First-principles data

Compound  Space group  System  Method  Calculated E_g [eV]
Al2BSb3  No. 119  -  B3LYP  1.3
KLiS  No. 187  -  DSH  4.7
WPd2  No. 71  on the lattice of NbPd2  r²SCAN  0.0
Ba2Cd3AuGe4  No. 21  -  HSE06  0.0